Computed values

initially clean cubic TaN(100) after adsorption of 15.6 H atoms per nm², surface area of 0.77 nm² per cell by r2SCAN+rVV10 (remark: a rebuilt layer, which a real surface needn't reach; r2SCAN+rVV10's magnetism here may be an artefact; the slab may be too thin; the starting surface has a lower form) -> work function 4.80 eV, change in work function from the unmodified surface 1.67 eV